Computed values

r²SCAN gives the (211) surface of Co3Ge3Si4 (space group Im-3m) (no spin) a WF of 4.76 eV.